Calculated properties

formula  system  functional  remark  energy change on going from the flat-lying to the heaped or upright form [eV]
cluster of 6 Sb atoms on the bare TiC(100) surface  prior to any reaction with the substrate  RPBE  the same calculation in r2SCAN+rVV10 missed its lab check; a larger cell may hold a lower, longer shape  0.80
Re2 cluster adsorbed on the clean (-111) surface of monoclinic HfO2  prior to any reaction with the substrate  DFT (PBEsol)  the same calculation in r2SCAN+rVV10 missed its lab check; rests on an intact structure that is metastable against reacting with the surface; the heaped form may be barely stable, or a saddle  0.94
Bi_5/ML-MoTe2 (ML = monolayer)  prior to any reaction with the substrate  r2SCAN+rVV10  this method missed its lab check  -0.99
2-atom cluster of niobium on an α-cristobalite SiO2(101) slab terminated with 4.9 single silanols nm⁻²  prior to any reaction with the substrate  rev-vdW-DF2  the same calculation in r2SCAN+rVV10 missed its lab check; rests on an intact structure that is metastable against reacting with the surface  0.18
a 3-atom Zn cluster on bare Ge(100), with buckled dimers (p(2×2))  unreacted with the surface  rev-vdW-DF2  the same calculation in r2SCAN+rVV10 missed its lab check; may include a change of the surface itself  0.61
cluster of 6 Zn atoms on the bare GaN(10-10) surface  prior to any reaction with the substrate  DFT (PBEsol)  the same calculation in r2SCAN+rVV10 missed its lab check; a larger cell may hold a lower, longer shape  0.35
Zn 6-atom cluster on the bare (001) face of tetragonal W2N (β-Mo2N-type)  prior to any reaction with the substrate  RPBE  the same calculation in r2SCAN+rVV10 missed its lab check; the surface is metastable, as it has a lower form  0.66
cluster of 2 Re atoms on the bare TaC(100) surface  prior to any reaction with the substrate  DFT (PBEsol)  the same calculation in r2SCAN+rVV10 missed its lab check  3.70
cluster of 4 In atoms on the bare RuAl(110) surface  prior to any reaction with the substrate  DFT (PBEsol)  the same calculation in r2SCAN+rVV10 missed its lab check; a larger cell may hold a lower, longer shape  0.80
cluster of 4 cobalt atoms on the otherwise adsorbate-free (110) face of rutile TiO2  prior to any reaction with the substrate  DFT (PBEsol)  the same calculation in r2SCAN+rVV10 missed its lab check; depends on the slab's thickness  -0.38
Nb6 cluster on Mo(110)  prior to any reaction with the substrate  r2SCAN+rVV10  this method missed its lab check  1.63
Sn_4 on O-terminated TiN(111), O filling every site of the next N layer  prior to any reaction with the substrate  DFT (PBEsol)  the same calculation in r2SCAN+rVV10 missed its lab check; an idealized termination  1.07
a 4-atom Fe cluster on Cu(100)  unreacted with the surface  r2SCAN+rVV10  this method missed its lab check  0.94
a 4-atom Mo cluster on bare monoclinic WO3(001)  unreacted with the surface  r2SCAN+rVV10  this method missed its lab check; an atom lies within the surface; may include a change of the surface itself; the two forms lie at unlike depths, so it's no preference of shape  0.35
a 6-atom Rh cluster on bare IrO2(110)  unreacted with the surface  RPBE  the same calculation in r2SCAN+rVV10 missed its lab check; the program warned about an electronic state; the thin slab distorts  -0.62
Bi_5 cluster on uncovered β-Si3N4(0001)  prior to any reaction with the substrate  rev-vdW-DF2  the same calculation in r2SCAN+rVV10 missed its lab check; the surface is metastable, as it has a lower form  0.48
Mn_6 cluster on the bare WC(0001) surface with W as the outermost layer  prior to any reaction with the substrate  DFT (PBEsol)  the same calculation in r2SCAN+rVV10 missed its lab check; a larger cell may hold a lower, longer shape; the heaped form may be barely stable, or a saddle  1.05
cluster of 6 Co atoms on the bare AlN(10-10) surface  prior to any reaction with the substrate  rev-vdW-DF2  the same calculation in r2SCAN+rVV10 missed its lab check; a larger cell may hold a lower, longer shape; the flat form isn't level  -0.06
4-atom Bi cluster supported on H-covered Ru(0001) (one full layer of H, all in fcc hollows)  prior to any reaction with the substrate  r2SCAN+rVV10  this method missed its lab check  1.54
a 4-atom Ti cluster on bare NiAl(110)  unreacted with the surface  r2SCAN+rVV10  this method missed its lab check  1.39
Bi_6/ML-MoSe2 (ML = monolayer)  prior to any reaction with the substrate  rev-vdW-DF2  the same calculation in r2SCAN+rVV10 missed its lab check; the flat form isn't level  -1.84
a 3-atom Sb cluster on monolayer 1T-PtSe2  unreacted with the surface  rev-vdW-DF2  the same calculation in r2SCAN+rVV10 missed its lab check  0.79
Sb_3 on clean Si(100)-p(2×2) with buckled dimers  prior to any reaction with the substrate  rev-vdW-DF2  the same calculation in r2SCAN+rVV10 missed its lab check  0.48
Re_4/ML-MoS2 (ML = monolayer)  prior to any reaction with the substrate  HSE06+D3(BJ)//r2SCAN+rVV10  the same calculation in r2SCAN+rVV10 missed its lab check; rests on an intact structure that is metastable against reacting with the surface  -1.58